Computed values

ordered VSe1.5Te0.5 (space group P-6m2); r²SCAN+rVV10; D(E) averaged from about 0.4 eV below to about 0.4 eV above E_F 0.321 states/eV per atom; DOS spin polarization near E_F 7.92 %; highest spin moment of any atom 1.188 μ_B
La3TiSb5 (space group P6_3/mcm), [11-20] axis strained uniaxially by -3%; PBEsol (remark: doubtful); D(E) averaged from about 0.4 eV below to about 0.4 eV above E_F 0.447 states/eV per atom; strain energy per atom 7.290 meV/atom
CoPt4Cu3 (space group I4/mmm); PBEsol; D(E) averaged from about 0.4 eV below to about 0.4 eV above E_F 1.022 states/eV per atom; shear modulus (VRH average) 79.29 GPa; VRH-averaged elastic modulus E 213.4 GPa; highest spin moment of any atom 2.015 μ_B; Hill-averaged Poisson ratio 0.346; v_L (polycrystal) 4.561 km/s
Ba4Hf3RuO12 (space group P4/mmm); PBEsol; D(E) averaged from about 0.4 eV below to about 0.4 eV above E_F 0.190 states/eV per atom; DOS spin polarization near E_F -4.36 %; highest spin moment of any atom 0.949 μ_B
In6N3PAs2 (space group P3m1), P3m1-type order, 17% pairs of dissimilar atoms; PBEsol; D(E) averaged from about 0.4 eV below to about 0.4 eV above E_F 0.132 states/eV per atom; energy measured from that of the P3m1 ordering with an unlike-pair fraction of 33% -10.75 meV/atom
TiNbCo2Cu (space group Ama2); r2SCAN; D(E) averaged from about 0.4 eV below to about 0.4 eV above E_F 0.773 states/eV per atom
Ti8Ru3Cu5 (space group P4mm); r2SCAN; D(E) averaged from about 0.4 eV below to about 0.4 eV above E_F 0.965 states/eV per atom; shear modulus (VRH average) 61.29 GPa; VRH-averaged elastic modulus E 162.7 GPa; C11 255.0 GPa; C12 88.88 GPa; C13 132.0 GPa
FeMoCo16 (space group C2/m); r²SCAN+rVV10; D(E) averaged from about 0.4 eV below to about 0.4 eV above E_F 0.852 states/eV per atom; DOS spin polarization near E_F -46.19 %; highest spin moment of any atom 2.992 μ_B
YScTe4 (space group C2/c); LDA; D(E) averaged from about 0.4 eV below to about 0.4 eV above E_F 0.345 states/eV per atom
Co4Pd5PtNi2 (space group P1), P1-type order, 40% pairs of dissimilar atoms; r²SCAN+rVV10; D(E) averaged from about 0.4 eV below to about 0.4 eV above E_F 0.862 states/eV per atom; DOS spin polarization near E_F -64.87 %; highest spin moment of any atom 2.177 μ_B
CsUZrTe5 (space group Pmma), +2.25% shear deformation between [001] and [010]; PBEsol+D3(BJ)-ATM; D(E) averaged from about 0.4 eV below to about 0.4 eV above E_F 0.884 states/eV per atom; DOS spin polarization near E_F 69.18 %; highest spin moment of any atom 1.784 μ_B
CrWN2 (space group Cm); PBEsol; D(E) averaged from about 0.4 eV below to about 0.4 eV above E_F 0.460 states/eV per atom; highest spin moment of any atom 2.054 μ_B